Simulation summary

Task: estimate the rVV10 result for SnPtS3Te (P3m1) (remark: without LO-TO splitting).
Answer: top optical phonon 304 cm-1